formula & symmetry & case & functional & result \\
\hline
tetragonal barium dioxide & I4/mmm & (001) surface, 6.9 Å film & PBE & electron affinity χ 1.99 eV \\
B$_{2}$Mo$_{3}$ & P4/mbm & neutral boron self-interstitial (B$_\text{i}$), 30-atom cell & PBE & largest displacement magnitude among host-lattice atoms 0.378 Å \\
NbSi$_{4}$W & - & slab model of the (100) surface, about 8 Å thick ({001} on the underlying tetragonal axes), with As for the outermost Si & r2SCAN & calculated energy gap 0.00 eV \\
AlAs$_{2}$Ga$_{2}$Sb & P3m1 & (11$\bar{2}$0) surface, 10.3 Å film & PBEsol & electron affinity χ 4.34 eV \\
khatyrkite (Al$_{2}$Cu) & - & (101) surface, 7.6 Å film & PBE & surface energy 1.10 J/m^2 \\
C$_{4}$Nb$_{3}$Zr & R$\bar{3}$m & oxygen substitutional on carbon (OC) (next to 6 Nb), 1 in 16 & MACE-MPA-0 (machine-learned potential) & substitutional energy -2.54 eV \\
ordered Sn$_{0.5}$SiGe$_{1.5}$N$_{4}$ & Pm & - & PBEsol & one-third of the trace of the high-frequency dielectric tensor 5.214 \\
ordered W$_{0.5}$Mo$_{0.5}$N & Imm2 & (100) surface, 7.2 Å film & r2SCAN+rVV10 & density of states within about 0.2 eV of the Fermi energy 0.569 states/eV per atom \\